We ran Boltzmann equation in the hybrid HSE06 on magnesium gallium aluminum oxide (MgGaAlO4) [P4122, #91] and found that its off-diagonal fraction κ_OD/κ_L at 600 K from phonon Boltzmann transport at the HSE06 level is 8.49 %, its κ_L,max/κ_L,min at 600 K (HSE06, BTE) is 1.03, its lowest principal lattice thermal conductivity (LTC) at 600 K from an HSE06 phonon BTE calculation is 15.99 W/(m·K), its mean relative phonon linewidth at 600 K (BTE, HSE06) is 1.69 % and its average lattice thermal conductivity at 600 K (HSE06) is 16.17 W/(m·K).